Within GGA-PBEsol, Ge3SiC2 (space group P3m1) is found to have a V/N of 16.5 Å^3/atom.

Within PET-OMAD-S (machine-learned potential), Zr2PtNi (space group Amm2) (+0.75% biaxial strain in the (001) plane) is found to have a V/N of 17.6 Å^3/atom.

CuGaO2 (space group P3m1) (at 6 GPa) was studied in PBE+D3 (remark: doubtful: the average over energy may be far from the value at the Fermi level itself, and can even change the other way), where its density of electronic states g(E) within roughly 0.2 eV on either side of the Fermi level equals 0.378 states/eV per atom.

Within DFT-LDA, GeSnO3 (space group Amm2) is found to have a reciprocal of the direction-averaged inverse hole effective mass of 1.747 mₑ.

Within GGA-PBE, TaVO5 (space group Pm) is found to have a reciprocal of the direction-averaged inverse hole effective mass of 1.990 mₑ.

NaLiBi2Hf4O12 (space group Pm) was studied in GGA-PBEsol, where its formation energy per atom equals -2.79 eV per atom.

Sn2Ge5S7 (space group C2/m) was studied in GGA-PBEsol, where its mass per unit volume equals 4.788 g cm⁻³, its nearest-neighbor distance averaged over all atoms equals 2.612 Å, its a-axis length equals 16.80 Å, its lattice constant b equals 3.852 Å, its lattice constant c equals 9.591 Å and its lattice angle β of the conventional cell equals 112.8 deg.

ZrTa3Nb4N8 (space group P3m1) (+1% biaxial strain in the (0001) plane) was studied in LAK, where its density of electronic states g(E) within roughly 0.4 eV on either side of the Fermi level equals 0.223 states/eV per atom.

Within HSE06@PBE, InGaAl2O6 (space group R3) (-0.8% biaxial strain in the (0001) plane) is found to have a computed electronic band gap of 4.59 eV.

Within r²SCAN, PdAu4Cu3Sn4 (space group C2/m) (at 1.5 GPa) is found to have an a-axis length of 5.774 Å, a lattice constant b of 12.99 Å, a lattice constant c of 5.788 Å, a mass per unit volume of 11.95 g cm⁻³, a nearest-neighbor distance averaged over all atoms of 2.691 Å and a shortest Au–X distance (X in the first shell) of 2.647 Å.

Within r²SCAN, MgYGaSnN4 (space group Pm) is found to have a me* of 0.19 mₑ.

Ba2ScNbO6 (space group Pmm2) was studied in GGA-PBE, where its computed minimum direct energy gap equals 1.395 eV.

Within GGA-PBE, GaAlAsSb (space group R3m) (+1.6% biaxial strain in the (0001) plane, other dimensions held) is found to have an elastic strain energy of 5.054 meV/atom and a mean biaxial stress (tension positive) of 1.885 GPa.

Within rSCAN, ordered V3Sn0.5Ge0.5 (space group P-6m2) is found to have a density of electronic states g(E) within roughly 0.2 eV on either side of the Fermi level of 1.090 states/eV per atom.

Cd2Ga2O5 (space group P-3m1) (at 4 GPa) was studied in vdW-DF2, where its V/N equals 12.4 Å^3/atom.

GaAlNP (space group P3m1) was studied in PET-OMat-S+D3(BJ) (machine-learned potential) (remark: without LO-TO splitting), where its highest phonon wavenumber at q = 0 (without LO–TO splitting) equals 692 1/cm.